DFT results

compound	symmetry	method	remark	bulk modulus [GPa]	experiment
LiYPdSn	F-43m	SevenNet-0 (machine-learned potential)	-	85	-
In₅As₄Sb	I-4m2	PET-OMAD-S+D3(BJ) (machine-learned potential)	-	57	-
GaSc₂BP₄	Pm	PET-OMat-S (machine-learned potential)	-	74	-
In2AlGaB2N6	P1	PBEsol	-	164	-
CaCu₂	Imma	HSE06	-	53	-
CoCuAl₂	Cmme	PBEsol	-	160	-
Na₂PbOTe	P4/mmm	vdW-DF2	-	39	-
NbNi₆Sn	P4/mmm	PET-OMat-S (machine-learned potential)	-	182	-
CsGaSe₂	C2/c	PBEsol	-	14	-
La₃ZnCd	Cmcm	PBEsol	-	35	-
W3TiSi8	P4/mmm	PBEsol	-	208	-
lithium hexafluoroplumbate	P-31m	SevenNet-0 (machine-learned potential)	-	41	-
CuGaSnTe₄	I-4	PBEsol	-	31	-
CaZnAsCl	R-3m	PET-OMAD-S+D3(BJ) (machine-learned potential)	-	43	-
RuRhAu₂	I-4m2	HSE06	-	223	-
Cd₆ZnSe₇	R3m	Stillinger-Weber (force field)	-	55	-
GaPS₂Se₂	C2	LDA	-	29	-
In₃GaAl₂Sb₆	Cm	MACE-MPA-0 (machine-learned potential)	-	45	-
Pd2AlGaTe8	P-1	PET-OMat-S (machine-learned potential)	-	56	-
SrPbAlNbO₆	F-43m	SevenNet-l3i5 (machine-learned potential)	-	167	-
Hg3Zn2Se5	Imm2	PBEsol	-	56	-
NaBeAs	P-6m2	PBEsol	-	46	-
La₃Y₃MgIn₂Al₃	Imm2	HSE06	-	55	-
Y3LuZn2In2	P-4m2	PET-OMat-S (machine-learned potential)	-	60	-
MgCuZn	I4mm	PBEsol	-	79	MgCuZn (phase not stated): bulk modulus 58 GPa
Sr2HfAlO6	Fm-3m	MACE-MPA-0 (machine-learned potential)	-	149	-
NaLa2RuO6	C2/m	PBEsol	not the ground state	101	-
CaFeOS	Cmc2₁	MACE-MPA-0 (machine-learned potential)	doubtful: it relaxed to a cell whose proportions differ from the given one's by over 8%	61	-
NbTiGe	I4/mmm	MACE-MPA-0 (machine-learned potential)	-	168	-
In₂Ga₂N₃As	Cm	PBEsol	-	108	-
Zr2CuAs4	P-4m2	MACE-MPA-0 (machine-learned potential)	-	120	-
MgWPt₂	P4/mmm	PET-OMat-S (machine-learned potential)	-	170	-